Crystal & Symmetry & Functional & Remark & Result \\
\hline
Al2GaN4Y & Cmmm & DFT (PBEsol) & - & volume 10.2 Å³/atom \\
MoNb6 & R-3 & DFT (PBEsol) & - & density of states within about 0.2 eV of the Fermi level 1.177 states/eV per atom \\
magnesium indium sulfide & R-3m & vdW-DF3-opt2 & doubtful & hole mass (harmonic mean over directions) 0.809 m_e \\
IrMn2 & Fd-3m & DFT (PBEsol) & - & density of states within about 0.2 eV of the Fermi level 1.315 states/eV per atom; spin polarisation near the Fermi level 41.17 %; largest spin moment on one atom 0.839 μB \\
FeTi2Ga2 & P4/mbm & MS-PBEl & - & energy of formation -0.38 eV/atom \\
AlCuMg2Se4 & I-42m & vdW-DF & - & mean electron mass 0.17 m_e \\
TiIrNi2Ge2 & P4mm & DFT (PBEsol) & - & density 10.43 g/cm³; mean distance to the nearest neighbour 2.397 Å; lattice constant a 3.610 Å; lattice constant c 6.141 Å; mean distance from the Ir site to its 9 nearest neighbours 2.699 Å \\
Fr3Lu2S6Y & C2/m & r2SCAN meta-GGA & - & hole mass (harmonic mean over directions) 0.592 m_e \\